We ran HSE06 ΔSCF on r2SCAN+rVV10 geometries on a surface O atom (bonded to H and Zn, and to Si of the adsorbate; donating an H bond to O; 0.6 Å above the adsorbate-free surface's top heavy atom) beside intact adsorbed SiF4 on hydroxyl-terminated wurtzite ZnO(0001) with bridging OH at a surface density of 5.6 nm⁻² (adsorbed at an areal density of 0.92/nm²) (remark: its lab check passed, but had no case like this; the slab has an unscreened polarization field; the slab's own field lowers the top's lines by roughly 0.2 eV against the substrate's; a bond of the surface opens) and found that its binding energy Eb of the oxygen 1s level with respect to the vacuum level of the surface without adsorbates (calibrated to one measured line) is 535.50 eV and its O 1s relative binding energy (substrate line set to zero) is 2.39 eV.
We ran RPBE on r2SCAN+rVV10 geometries on a RhAl(001)/PbZr0.5Ti0.5O3(001)/RhAl(001) capacitor (P4mm film, Rh-terminated electrodes) under short-circuit boundary conditions (16 cation planes thick, ending in (Zr,Ti)O2 below and PbO above, ordered alloy, CsCl-type RhAl strained to fit the film, abrupt single-domain model, at the top electrode) (remark: the same calculation in r2SCAN+rVV10 missed its lab check; the electrode is strained by up to 5.2%; a band edge is near the Fermi level in r2SCAN+rVV10, so carriers may spill into the film; includes any change in the interface's bonding) and found that its change in electron Schottky barrier height on polarization reversal (P away from minus toward the electrode) is 0.56 eV.
We ran r²SCAN on a pair made of a substitutional nitrogen impurity at the sulfur site and a substitutional nitrogen impurity at the sulfur site in 2H-tungsten(IV) sulfide [P63/mmc, No. 194] (2H polytype, at the measured lattice, charge 0, Cs symmetry, local vibrational mode: the highest of 8, shared by the defect's N and N) and found that its harmonic vibrational frequency is 629 cm⁻¹ and its harmonic frequency with ¹⁵N substituted for ¹⁴N at both N atoms of the defect is 609 cm⁻¹.
When Mg on Hf's site next to a vacancy of O in HfZrO4 [Pc] (an ordered alloy, in its lowest form at each charge) is calculated with DD-r2SCAN (remark: a doubtful electronic state; its two charges lie on unlike sites or axes; not checked against measurements), the trap level Et − Ev (1-/2-) is 4.95 eV, the pressure derivative of the (-1/-2) level position above the valence-band maximum is -9 meV/GPa and the linear pressure coefficient of E_CBM − ε(-1/-2) is 22 meV/GPa.
When the insertion reaction GeH4 + SiF2 → GeH3SiHF2 in the gas phase is calculated with ωB97X-D3(BJ), the r(Ge–H) of the reacting bond in the first reactant is 1.53 Å, the Mayer bond order of the reacting Ge-H bond in the first reactant is 0.96 and the Hirshfeld partial charge on the Ge atom of the first reactant is 0.24 e.
When a substitutional manganese impurity at the zirconium site in monoclinic zirconium(IV) oxide [P21/c, No. 14] (total magnetic moment 3 μB for q = 0 and 4 μB for q = -1) is calculated with r²SCAN (remark: such barriers missed their lab check, and real ones can be far lower), the Marcus barrier for electron capture in charge state 0 is 0.30 eV.
We ran DD-PBE0 on HSE06 geometries on a pair made of a substitutional carbon impurity at the oxygen site and a substitutional yttrium impurity at the hafnium site in monoclinic hafnium(IV) oxide (charge 0, spin 1/2, on the O site with 3 Hf at a mean 2.08 Å, about C1 symmetry, nucleus: Hf with 7 O at 2.05 to 2.22 Å, 3.09 Å from the atom with the most spin) (remark: the isotropic part lacks core polarization) and found that its ¹⁷⁷Hf Fermi contact hyperfine interaction is 12.4 MHz and its ¹⁷⁷Hf anisotropic hyperfine parameter b (A∥ = a + 2b) is 0.84 MHz.
We ran r2SCAN on HSE06 geometries on a substitutional lead impurity at the gallium site in wurtzite gallium mononitride [P63mc, No. 186] (charge 0, spin 1/2, about C3v symmetry, nucleus: Ga with 4 N at 1.92 to 1.96 Å, 3.96 Å from the atom with the most spin, mean of 6 alike) (remark: the sign means little, as η is near 1) and found that its e²qQ/h for ⁶⁹Ga is -5.77 MHz.
When the Si-N cleavage reaction in the SiN_x wet etch by aqueous HF (model cluster Si(OH)3-NH2) (no further explicit waters, etchant at 1 mol/L, associative path) is calculated with B3LYP-D4/C-PCM (remark: this method missed its lab check; ωB97M-V's Si-N barriers are far below those from measured etch rates), the Gibbs free energy increase at 25 °C between the two points that define the ωB97M-V barrier is 17.3 kJ/mol.
When gaseous Co(CO)2(NO)(PH3) (name: dicarbonyl(nitrosyl)(phosphine)cobalt) is calculated with binary-encounter-Bethe (BEB) theory on G0W0 levels//ωB97X-D3(BJ) (remark: not checked against measurements; spin-contaminated), the Maxwell-averaged electron ionisation rate coefficient ⟨σv⟩ at Te = 2 eV is 6.2e-16 m³/s, the Maxwell-averaged electron ionisation rate coefficient ⟨σv⟩ at Te = 3 eV is 3.9e-15 m³/s, the Maxwell-averaged electron ionisation rate coefficient ⟨σv⟩ at Te = 5 eV is 2.2e-14 m³/s and the Maxwell-averaged electron ionisation rate coefficient ⟨σv⟩ at Te = 10 eV is 1.1e-13 m³/s.
We ran LAK on r2SCAN geometries on an In atom (bonded to 5 O; to 4 O without the defect; 2.99 Å from the defect) at an O vacancy (charge 0; the missing O was bonded to 1 In and 3 Zn; nearest metals Zn at 1.7 Å, Zn at 1.8 Å, In at 2.2 Å, Zn at 2.7 Å and In at 3.0 Å) in a-In-Zn-O (cation ratio In:Zn = 1:2) (remark: such values missed their lab check, which had only other elements; a learned potential made the glass; it may ionize in a larger cell; includes a lasting rearrangement of the glass) and found that its C_Q(¹¹⁵In) is -286 MHz.
We ran RPBE on r2SCAN geometries on chromium diffusion by exchange with a vacancy in Ti2CN [I41/amd, No. 141] (ordered alloy, substitutional on the Ti site, paired with a Ti vacancy) (remark: not checked against measurements) and found that its impurity–vacancy binding energy (positive if attractive) is 0.16 eV.